Calculated properties

According to r²SCAN, ScIrGa (P-62m) has an abs(C<sub>Q</sub>) for Ga of 8.91 MHz and a maximum gallium nuclear quadrupole resonance (NQR) frequency of 4.46 MHz. At the r²SCAN level, MoVSi (P-62m, No. 189) shows a rigidity modulus of 109 GPa, a Young modulus of 283 GPa, a Poisson's ratio ν of 0.29, a density ρ of 7.08 g/cm^3, a modulus of hydrostatic compression of 230 GPa and a universal anisotropy factor A<sub>U</sub> of 0.14. At the r²SCAN level, Rb2InRhO4 (P-3m1) shows a zz component of the Rb electric-field-gradient tensor in its principal axis system of -14.7 ×10²¹ V/m², an EFG asymmetry parameter η at the Rb site of 0.00, an abs(C<sub>Q</sub>) for Rb of 47.5 MHz, a maximum rubidium nuclear quadrupole resonance (NQR) frequency of 23.8 MHz, a zz component of the In electric-field-gradient tensor in its principal axis system of 5.61 ×10²¹ V/m² and an EFG asymmetry parameter η at the In site of 0.00. At the r²SCAN level, BiGa<sub>3</sub> (Pm-3m, No. 221) shows a 6p orbital population per Bi atom (occupied states) of 2.9 and a mean energy of the filled bismuth 6p states measured from the Fermi level of -3.28 eV. According to r2SCAN+U, UBa<sub>6</sub>O<sub>8</sub> (Fm-3m, No. 225) has a U spin moment magnitude (with SOC) of 0.94 μB and a total spin moment (SOC included) of 1.81 μB per formula unit. At the r2SCAN+rVV10 level, C11H10N2 (P-1) shows a heat of formation of 0.08 eV per atom. At the r²SCAN level, Zr5NbRu4 (P4/mmm) shows an average volume per atom of 17.9 Å³ per atom. According to HSE, C<sub>16</sub>H<sub>10</sub>AgClN<sub>2</sub>O<sub>4</sub> (Pc, No. 7) has a theoretical minimum direct energy gap of 2.89 eV and a theoretical electronic band gap E<sub>g</sub> with SOC included of 2.86 eV.